First-principles data

When a Si vacancy near the interface of HfSiO4 on Si(001) (4.6 Å into the Si from interface 1, the upper (001) face of Si against HfSiO4, at a site bonded to 4 Si) is calculated with HSE (remark: one site in one model; a nearby site is lower; a lower state of another sort isn't counted; not converged with the cell's size; this method missed its lab check), the energy level above the valence band of silicon for a vertical change of charge state from +1 to 0 is 0.37 eV, the reorganisation energy released in charge state 0 after vertical charge transition from +1 is 0.36 eV and the offset ΔQ of the potential energy minima in the configuration coordinate diagram, +1/0 is 6.5 amu^½ Å.
We ran HSE on H interstitial near the Si3N4–Si(111) interface (d = 0.8 Å from interface 2 into a-Si3N4, bonding: 1 N (q = +1), 1 Si (q = -1)) (remark: one site in one model; the H stays a proton, with its electrons on the stack's own atoms; this method missed its lab check; includes rebonding) and found that its energy level above the valence band of silicon for a vertical change of charge state from 0 to +1 is 0.15 eV, its reorganisation energy released in charge state +1 after vertical charge transition from 0 is 0.42 eV and its offset ΔQ of the potential energy minima in the configuration coordinate diagram, +1/0 is 7.4 amu^½ Å.
We ran HSE on an O vacancy near the interface of Hf0.5Zr0.5O2/SiO2 on Si(001) (0.2 Å into the Si from interface 4, the lower (001) face of Si against SiO2, at a site bonded to 2 Si) (remark: one site in one model; one charge is only metastable; this method missed its lab check; includes rebonding) and found that its energy level above the valence band of silicon for a vertical change of charge state from -1 to 0 is 0.21 eV, its reorganisation energy released in charge state 0 after vertical charge transition from -1 is 2.42 eV and its offset ΔQ of the potential energy minima in the configuration coordinate diagram, 0/-1 is 11.3 amu^½ Å.
When an interstitial H defect in the near-interface region of model 2 of the SiO2/Si(001) stack (0.1 Å into the Si from interface 1, bonded to 2 Si at charge +1, bonded to 1 Si at charge -1) is calculated with HSE (remark: one site in one model; a metastable level; includes a wider rearrangement of the stack; its rebonding leaves an atom further out short of a bond; this method missed its lab check), the energy level above the valence band of silicon for a vertical change of charge state from 0 to -1 is 1.03 eV, the reorganisation energy released in charge state -1 after vertical charge transition from 0 is 0.36 eV and the offset ΔQ of the potential energy minima in the configuration coordinate diagram, 0/-1 is 3.0 amu^½ Å.